Calculated properties

When platinum diffusion via vacancies in nickel monoaluminide (NiAl) (Pm-3m, #221) (substitutional on the Al site, paired with V_Al) is calculated with r2SCAN (remark: this method missed its lab check; an upper bound), the extrinsic diffusion activation energy (fixed vacancy concentration) is 2.03 eV. When a lone Ru adatom on an Ag-doped Ru(0001) surface (1/4 of top-layer sites substituted) is calculated with transition-state theory on r2SCAN+rVV10 with PBEsol's prefactor (remark: not checked against measurements; the slab's magnetism may be an artefact; the added element's arrangement is assumed; the prefactor is assumed, and may be tenfold off), the site-exchange rate per path with a top-layer atom, 25 °C is 1.4e-22 s⁻¹, the site-exchange rate per path with a top-layer atom, 100 °C is 1.3e-15 s⁻¹, the site-exchange rate per path with a top-layer atom, 250 °C is 1e-07 s⁻¹ and the site-exchange rate per path with a top-layer atom, 400 °C is 0.0026 s⁻¹. We ran ωB97M-V//PBE0-D3(BJ) on the gas-phase reaction SnH3(NEt2) → SnH3 + NEt2 (remark: not checked against measurements) and found that its bond dissociation enthalpy at 298 K is 245.2 kJ mol⁻¹, its G(products) − G(reactants) at 298 K and 1 bar is 195 kJ mol⁻¹, its G(products) − G(reactants) at 500 K and 1 bar is 161 kJ mol⁻¹ and its G(products) − G(reactants) at 700 K and 1 bar is 128 kJ mol⁻¹. We ran LDA on wurtzite-structure Al0.75Sc0.25N with 8.33% of its cation sites occupied by B ((0001) growth plane, +3% biaxial strain, disorder represented by a single quasi-random Al32Sc12B4N48 supercell) (remark: not checked against measurements) and found that its c-axis longitudinal speed of sound under open-circuit conditions is 8.61 km s⁻¹. When the gas-phase dissociation SiMe2(NC4H8) → SiMe(NC4H8) + CH3 (ligand: pyrrolidino) is calculated with CCSD(T)//ωB97X-D3(BJ) (remark: not checked against measurements), the bond dissociation energy at 0 K is 1.98 eV. We ran CCSD(T) with measured sublimation enthalpies on the reaction 1/2 [RhCl(CO)2]2(g) + O2(g) → Rh(s) + 2 CO2(g) + 1/2 Cl2(g) and found that its reaction enthalpy at 298 K is -3.96 eV. When the band of the O-H stretch of OH bonded to Hf (the higher in wavenumber of 2 such; one mode per cell) at the reacting site after the step Hf-O-H* + SiCl4 → Hf-O-SiCl3* + HCl (earlier: HfCl4 binds at O-H and loses Cl as HCl, then H2O replaces the grafted group's Cl with OH, releasing HCl (three times)) on Q³ α-cristobalite SiO2(101) surface (4.9 SiOH nm⁻²) (cell covering 1.6 square nanometres) is calculated with PBEsol (remark: such values missed their lab check in r2SCAN+rVV10; the product may have lower forms), the harmonic frequency is 3757 cm-1. We ran B3LYP-D4/C-PCM on the first intermediate in the aqueous cleavage of the Ge-F bond of Ge(OH)3-F by water (3 further explicit waters, in pure water, associative path; at this point: adduct) and found that its Ge–F(leaving group) distance is 1.853 Å. We ran r2SCAN on O_i in a-In-Ga-Zn-O (In:Ga:Zn = 3:1:1) (at a site where it rests at charge 0 as a peroxide ion, with O bonded to Zn at 2.00 Å, In at 2.19 Å, In at 2.21 Å, and O bonded to In at 2.33 Å, In at 2.42 Å, Zn at 2.50 Å, In at 2.55 Å) (remark: a learned potential made the glass; not checked against measurements, and a related check on crystals missed; the RPA puts such levels lower in energy; one site in one model) and found that its transition level ε(0/-2) measured down from the CBM is 0.48 eV. We ran rev-vdW-DF2//r2SCAN+rVV10 on the reaction H(g) + H* → H2(g) (abstraction by a radical) at a surface P atom on In0.5Ga0.5P(001)-(2×2), H-covered (one hydrogen atom per dimer, 1.28 nm² surface cell) (remark: not checked against measurements; an electron probably moves on adsorption; one random arrangement of the alloy; the surface has already gained unpaired spins) and found that its pre-reaction adsorption energy, negative when bound is -1.01 eV. We ran LDA on polar orthorhombic (Pca21) HfO2 with Si on 6.25% of the cation sites and uncompensated vacancies on 3.12% of the O sites (stress-free, one quasi-random Hf30Si2O62 cell, uniform polarization reversal through the tetragonal structure) (remark: the same calculation in r2SCAN+rVV10 missed its lab check; the tetragonal structure is distorted; real films switch at far lower fields) and found that its ideal coercive field from the steepest point of the switching energy profile, forward is 17.7 MV/cm and its E_c (intrinsic, max. path slope, backward) is 12.4 MV/cm. We ran optB88-vdW//r2SCAN+rVV10 on pentakis(dimethylamido)tantalum adsorbed on a full inhibitor layer of acetylacetone (enol) (bound by Hacac → C5H7O2* + ½ H2; 2.7 per nm²) on bare Cu(111) (1.48 nm² cell) (remark: not checked against measurements) and found that its adsorption energy for molecular (undissociated) adsorption, negative if favorable is -0.88 eV.